Computed values

Formula, Space group, Functional, E_form [eV per atom]
Zr3BiN, "Cmcm, No. 63", r²SCAN, -1.01
Mg14FeZn, "Amm2, No. 38", r²SCAN, 0.07
LaScGa6, P4/mmm, r²SCAN, -0.47
K3LaCe2Se6, "C2/m, No. 12", r²SCAN+rVV10, -2.05
Y6PdSb2, "P-62m, No. 189", r²SCAN+rVV10, -0.87
SrCu3P2, "C2/m, No. 12", r²SCAN, -0.56
NpCo2Ge2, "I4/mmm, No. 139", r²SCAN, -0.45
TiNbCP, "P-6m2, No. 187", r²SCAN, -1.05
Cu6Au5Ga, "Cmmm, No. 65", r²SCAN, -0.06
YAu3Al7, "R-3c, No. 167", r²SCAN, -0.56
Ba2MgSi2O7, P-421m, r²SCAN, -3.22
C12H16ClCuN4O5, P-1, r²SCAN+rVV10, -0.13
Sr4CrRuO8, "Cmmm, No. 65", r²SCAN+U, -2.68
Ca4Mg4O(PO4)4F3, C2, r²SCAN, -3.10
Na2LiUCl6, "R3, No. 146", r²SCAN+U, -2.12
HfZrPt4Al2, P-6m2, r²SCAN, -1.24
Y6RhAu5, Immm, r²SCAN, -0.90
CuZn2Ta2O8, "C2/c, No. 15", r²SCAN, -2.26
HfZn2Ga2, Cmcm, r²SCAN, -0.30
C17H15N3O3, Cc, r²SCAN+rVV10, -0.07
SrAg2In2, "I4/mmm, No. 139", r²SCAN, -0.32
RbCeAgSe3, "Cmcm, No. 63", r²SCAN+rVV10, -1.43
CsCrP2Se2S5, "C2, No. 5", r²SCAN+rVV10, -0.69
CaCu6Sb2, "P4/mmm, No. 123", r²SCAN, -0.17